DFT results

| compound | symmetry | theory | reflectance trough wavelength [nm] | R at the reflectance dip [%] |
|---|---|---|---|---|
| CrCo5Ga4 | #123 | DFT-r2SCAN | 600 | 47 |